First-principles data

Calculations on double perovskite Sr$_{2}$CuWO$_{6}$ ((100) in-plane biaxial strain of +0.75%) with CHGNet 0.3.0 (machine-learned potential) yield an energy relative to the unstrained cell of 0.701 meV/atom and a mean in-plane stress, positive in tension of 1.153 GPa.